Simulation summary

Formula  Symmetry  Functional  Remark  Energy of mixing from CsNaPo and CsNaTe in the P4/nmm structure [meV/atom]
Cs4Na4Po3Te  I4mm, No. 107  B1WC  doubtful: it includes the strain energy of another functional's geometry  0.957